{"compound": "MoO2Cl2 adsorbed on bare Al(111)", "system": "coverage 0.91 per nm², intact", "method": "vdW-DF2", "remark": "the slab relaxes otherwise than in r2SCAN+rVV10; partly dissociated, with a bond stretched by over 18%; at best metastable, as a reacted form is lower in r2SCAN+rVV10", "shortest interfacial Mo-Al bond, adsorbate Mo to substrate Al [angstrom]": 2.54}